Computed values

[the study of a defect (r2SCAN, against HSE06's band edges)] LiScSe₂ [No. 166], point defect Hᵢ: defect formation energy E_f (E_F at midgap, most favorable chemical potentials) = 1.85 eV
[r²SCAN] SmZn₂Ga₂ [No. 139], (103) surface plane (remark: on (103), C next to Sm, H to Ga and Sm): dissociation barrier of adsorbed CH₄ (r2SCAN) = 1.58 eV, DFT-r2SCAN reaction barrier for CH₄ dissociation starting from the free molecule and clean surface = 1.419 eV, r2SCAN transition-state energy for CH₄ dissociation = 1.42 eV
[r²SCAN] Ge2N3H [Cmc21], (010) surface: surface energy σ = 1.51 J/m²
[r²SCAN] ErNi2B [Pnma] (remark: 4f moments left out): net magnetic moment μ = 0.00 Bohr magnetons per atom
[r2SCANh] Sr2VN3 [C2/c]: calculated smallest direct band-gap energy E_g,dir = 2.52 eV, calculated band gap including spin-orbit coupling = 2.52 eV, crystal density = 4.65 g/cm3, E_compound − E_competing phases = -206 meV per atom
[r²SCAN] MnPt5Sb [P4/mmm]: net magnetic moment μ = 0.66 Bohr magnetons per atom
[r2SCAN+rVV10] D022 NbAl3 [I4/mmm], (101) surface: vacuum work function = 4.48 eV
[r²SCAN] β-ThSi₂, (101̄0) surface plane: surface energy σ = 0.98 J/m²
[r²SCAN] pseudobrookite Fe₂TiO₅: crystal density = 4.39 g/cm3, E_compound − E_competing phases = 37 meV per atom, cohesive energy of the solid = 5.79 eV atom⁻¹ [experimental value: density = 4.406 g/cm³ (pseudobrookite, X-ray)]
[r2SCAN+U+rVV10] CuNiCr₂O₈ [No. 2]: atomic volume = 11.5 Å³ per atom
[RPBE] AgCuZnGeTe₄ [No. 82], (110) surface plane: energy of hydrogen adsorption with the revised Perdew–Burke–Ernzerhof (RPBE) functional = 0.36 eV
[r²SCAN] Sc₂SnP [No. 166]: modulus of rigidity = 43 GPa, Young modulus = 110 GPa
[r2SCAN+rVV10] NiIr₃ [No. 139]: largest site-resolved magnetic moment = 0.72 Bohr magnetons, net magnetization = 0.27 T, magnitude of the spin polarization at the Fermi level = 16 %, energy of the lowest non-ferromagnetic order relative to the ferromagnetic state = 15 meV per magnetic atom
[r²SCAN] Co4Ni3 [I4/mmm]: K_0 = 217 GPa
[r2SCAN+rVV10] NaPt₂Se₃ [No. 164]: atomic volume = 22.2 Å³ per atom
[the study of adsorption in BEEF-vdW (on RPBE's structures)] Zr₃N₂ [No. 167], (011̄2) surface plane: BEEF-vdW error estimate for E_ads(O) = 0.28 eV
[r2SCAN+U] rhodonite (CaMn₄Si₅O₁₅), (011̄) surface plane: surface energy σ = 0.67 J/m²
[r²SCAN] HfRh₂Sn₂ [No. 139]: atomic volume = 19.7 Å³ per atom
[HSE06, as a correction to r2SCAN+rVV10] MgGa₂Te₄ [No. 164], (0001) surface plane: IP (HSE06) = 4.85 eV, electron affinity χ of the lowest-energy surface calculated with HSE06 = 4.06 eV
[HSE06+D3] Sb2SiTe4 [R-3m]: crystal density = 6.59 g/cm3, E_compound − E_competing phases = 82 meV per atom
[r²SCAN] Nb₆OsPt [No. 200], (201) surface plane: vacuum work function = 4.12 eV
[r²SCAN] Y₂Zr₂O₇ pyrochlore, (211) surface plane: surface energy σ = 1.69 J/m²
[r²SCAN] BaTi₄O₉ [No. 59]: net magnetic moment μ = 0.00 Bohr magnetons per atom
[r2SCAN+rVV10] CaCdSe2 [P-4m2]: minimum CB to CB+1 separation ΔE_min around the CBM = 1.40 eV, m*_e along the lightest axis = 0.21 m₀, largest principal value of the conduction-band effective mass tensor = 0.26 m₀, energy separation between the CBM and the opposite-spin conduction band edge = 0.00 eV, interband spacing to the next-higher band at the electron band edge = 1.45 eV, smallest energy separation to the next band among states near the valence band maximum = 0.00 eV
[HSE06] ordered CuIn₀.₅Al₀.₅S₂ [No. 82]: lowest energy change on exchanging the positions of two dissimilar atoms = 0.11 eV
[r²SCAN] Mn₃Ge₅ [No. 118]: atomic volume = 15.1 Å³ per atom
[r2SCAN+rVV10] ZnSiSb2 [I-42d]: modulus of rigidity = 35 GPa, Young modulus = 88 GPa
[r2SCAN, against HSE06's band edges] ordered AgGaSe₁.₅S₀.₅ [No. 5], point defect V_Se: donor depth below E_c = 1.10 eV, E_A − E_V = 1.29 eV, distance of the deepest charge transition level from the closer band edge = 0.55 eV
[r²SCAN] InB₃O₆ [No. 186], (101̄0) surface plane: surface energy σ = 0.54 J/m²
[learned potential, on a structure that it relaxed and DFT didn't] Ti₅CuSn₃ [No. 193], (101̄0) surface plane, slab: large: H adsorption energy from a machine-learned potential (geometry optimized with that potential, not DFT) = -1.146 eV
[r²SCAN] Zr32C31 [Pm-3m]: modulus of rigidity = 169 GPa, Young modulus = 404 GPa
[G0W0 with spin-orbit coupling] SrMg₂N₂ [No. 164]: calculated bandgap energy = 3.35 eV